DFT results

With hybrid DFT (HSE06), we obtain for ScCuSeTe (R3m) a volume per atom of 27.4 Å³ per atom. With r²SCAN0, we obtain for SiSn (P63mc) a computed Eg (direct) of 1.913 eV. With hybrid DFT (HSE06), we obtain for LiPd3La4 (Pmm2) (at the lattice parameters of La4Au3Li) a mean density of states in a window of roughly ±0.2 eV centred on EF of 0.710 states/eV per atom. With ωB97X, we obtain for C4H12Cl2PtS2 (P21/c) (under 1.5 GPa) a computed energy gap of 9.20 eV. With r²SCAN+rVV10, we obtain for Mg2Zn4Se5S (P1) a computed Eg (direct) of 2.113 eV. With r²SCAN+D3(BJ), we obtain for Sn2TaS3Se3 (P3m1) a D_calc of 5.961 g/cm3, a nearest-neighbor distance averaged over all atoms of 2.584 Å, an a of 3.641 Å, a c of 18.23 Å and an average nearest-neighbor distance at the 6-coordinate Sn site of 2.614 Å. Calculations on Sn4Cu2VZr (P4mm) with DFT (r2SCAN) yield a C33 of 149.9 GPa, a C44 of 33.92 GPa, a polycrystalline Poisson's ratio ν (Hill average) of 0.314, a vL (polycrystal) of 4.474 km/s, an isotropic aggregate VS of 2.328 km/s and a Debye temperature (elastic) of 291.3 K. With HSE06+D3, we obtain for C4H5N3O2 (P1) (+3% strain applied along the [100] axis) a computed Eg (direct) of 3.359 eV and a hole conductivity effective mass (directional harmonic mean) of 1.539 m_e. Calculations on Na2ZnSnS4 (I-42m) with r²SCANh yield a computed energy gap of 2.51 eV. In the lab, Na2ZnSnS4 (tetragonal, I-4) shows a band gap of 3.1 eV. Calculations on AlZnPSe (R3m) with optPBE-vdW yield a frequency of the lowest Γ-point optical mode (negative values denote imaginary frequencies) of 79.01 cm⁻¹. With r²SCAN+rVV10, we obtain for SnHg4S3Te2 (R3m) a D_calc of 8.752 g/cm3, a nearest-neighbor distance averaged over all atoms of 2.821 Å, an a of 4.091 Å, a c of 49.96 Å and an average nearest-neighbor distance at the 6-coordinate Hg site of 2.894 Å. With PET-OMat-S (machine-learned potential), we obtain for PdPtNi6 (Fm-3m) (remark: without LO-TO splitting) a highest optical phonon frequency at Γ of 281 cm⁻¹.